Task: estimate the r²SCAN+rVV10 result for initially bare Ni(100), after adsorbing 16.7 N per nm² (0.96 nm² cell) (remark: a rebuilt layer, which a real surface needn't reach; its electronic state is in doubt).
Answer: pre-modification mean Bader charge of surface Ni that becomes bonded to 2 added N 0.00 e, average Bader charge on surface Ni atoms with 2 added N, after surface modification 0.47 e, average backbond length to Ni before the modification for surface Ni bound to 2 of the added N (intact backbonds only) 2.438 Å and mean bond distance from surface Ni carrying 2 added N to its back-bonded Ni neighbors, intact bonds, after modification 2.647 Å

Q: What does r²SCAN+rVV10//rev-vdW-DF2 give for a molecularly adsorbed ethylbenzene layer on ruthenium (0001) (1.59 nm² cell, PhEt: ethylbenzene) (remark: not checked against measurements)?
A: The adsorption energy per adsorbate averaged over the adlayer, 0.6 per square nanometre, negative if bound is -3.06 eV, the adsorption energy per adsorbate averaged over the adlayer, 1.3 per square nanometre, negative if bound is -2.90 eV, the adsorption energy per adsorbate averaged over the adlayer, 1.9 per square nanometre, negative if bound is -2.75 eV and the adsorption energy per adsorbate averaged over the adlayer, 2.5 per square nanometre, negative if bound is -2.45 eV.

Q: What does transition-state theory on rev-vdW-DF2//r²SCAN+rVV10 give for the reaction NH2* + CF3C2H4SH → C3H4F3S* + NH3 on amorphous Si3N4 with 4.3 NH2 and 4.3 NH per nm² (1.16 nm² cell, gas at 10 Pa) (remark: this method missed its lab check on sticking probabilities; its edge-sharing tetrahedra may be unusually reactive; one patch of a glass that a learned potential made; the slab has a lower form)?
A: The Arrhenius parameter E$_{a}$ for the rate constant from the adsorbed state at 250 °C is 0.93 eV, the log10 of the rate constant from the adsorbed state in s⁻¹ at 250 °C is 2.8, the log10 of the reverse rate constant in s⁻¹ at 250 °C is 1.4 and the log10 of the reactive uptake coefficient at 250 °C is -8.8.

Task: estimate the PBE0-D3(BJ)//ωB97X-D3(BJ) result for the gas-phase dissociative electron attachment e⁻ + ZnEt(tBu) → Zn(tBu)⁻ + C2H5 (remark: not checked against measurements).
Answer: reaction threshold energy from thermochemistry at 0 K 1.72 eV